DFT results

Crystal	System	Theory	Remark	Result
isolated slab with 5 metal-atom layers built from bulk ferroelectric Pca21 Hf0.5Zr0.5O2 in the (111) orientation	polar axis c, Hf and Zr in alternate planes, at -1.5% biaxial strain, with 1 × (OH⁻ added on the positive face and H⁺ added on the negative face) per 44 Å² cell	LDA on r²SCAN+rVV10 geometries	not checked against measurements	surface energy σ (mean of both faces, relative to the equally strained crystal and free H2O at 0 K) 1.05 J m⁻²; energy relative to the bulk monoclinic (P21/c) phase without strain and free H2O at 0 K 327.7 meV per cation; bulk energy change from the unstrained monoclinic (P21/c) phase to the parent crystal at the slab's strain 40.3 meV per cation; total-energy change per pair of compensating surface charges, relative to the bare film, with H2O consumed (negative if favored) -2.791 eV
freestanding ZrO2 membrane with (100) faces and 6 cation layers, derived from the antipolar orthorhombic Pbca polymorph	indexed on a 10.1 × 5.3 × 5.1 Å cell, with 1 × (3 O replaced by 2 N) on each face per 27 Å² cell	HSE06 on r²SCAN+rVV10 geometries	not checked against measurements	surface energy σ (mean of both faces, relative to the crystal and free NH3 and H2O at 0 K) 4.45 J m⁻²; formation energy relative to bulk monoclinic P21/c and gas-phase NH3 and H2O at 0 K 1292.7 meV per cation; parent bulk phase energy with the monoclinic (P21/c) bulk set to zero 55.1 meV per cation; substitution energy relative to the bare film per 3 O replaced with 2 N, with NH3 as reactant and H2O as product (negative if favourable) 4.499 eV; absolute vacuum-level difference between the two surfaces 0.00 eV; IP − IP_bare (each from the bulk valence band edge and averaged over both faces) -1.80 eV
freestanding HfO2 membrane with (100) faces and 6 cation layers, derived from the antipolar orthorhombic Pbca polymorph	indexed on a 10.0 × 5.2 × 5.0 Å cell, with 1 × (3 O replaced by 2 N) on each face per 26 Å² cell	r²SCAN+rVV10	not checked against measurements	surface energy σ (mean of both faces, relative to the crystal and free NH3 and H2O at 0 K) 5.54 J m⁻²; formation energy relative to bulk monoclinic P21/c and gas-phase NH3 and H2O at 0 K 1540.3 meV per cation; parent bulk phase energy with the monoclinic (P21/c) bulk set to zero 24.0 meV per cation; substitution energy relative to the bare film per 3 O replaced with 2 N, with NH3 as reactant and H2O as product (negative if favourable) 5.207 eV; absolute vacuum-level difference between the two surfaces 0.00 eV; IP − IP_bare (each from the bulk valence band edge and averaged over both faces) -0.30 eV